Computed values

| Compound | System | Theory | Scissile F–C bond length in the transition structure [Å] | Lower bound on the wavenumber of the unstable (imaginary) mode at the TS [cm^-1] |
|---|---|---|---|---|
| bare C-type (bixbyite) Y2O3(111) | etch step CH2F2(g) → CH2F (on 1 O and 1 Y) + F (on 3 Y) (CH2F2 breaking its C-F bond), lateral cell size: 1.94 nm² | r²SCAN+rVV10 | 2.19 | 378 |